DFT results

r2SCAN+rVV10 gives ScSe3 (scandium selenide) in Cmcm, No. 63 a daylight transmittance of a 10 nm film of 49 %.